Calculations on a t-HfO2 (001) slab in vacuum (P42/nmc, 6 cation layers) (clean surfaces, biaxial strain ε = -3%, indices of the 3.6 × 3.6 × 5.2 Å bulk cell) with r2SCAN+rVV10 (remark: not checked against measurements) yield an in-plane σ_bulk parallel to the 4.89 Å cell edge at the same strain (σ > 0 in tension) of -20.92 GPa, an in-plane σ_bulk perpendicular to the 4.89 Å cell edge at the same strain (σ > 0 in tension) of -20.92 GPa, an abs(σ_xy) of the bulk at equal strain (x ∥ 4.89 Å cell edge, xy = film plane) of 0.05 GPa, a σ_surf along the 4.89 Å cell vector (tension-positive convention) of 4.32 N/m, a τ_⊥ (surface stress normal to the 4.89 Å cell edge, tension positive) of 4.32 N/m and an absolute in-plane shear surface stress parallel to the 4.89 Å cell edge of 6.16 N/m.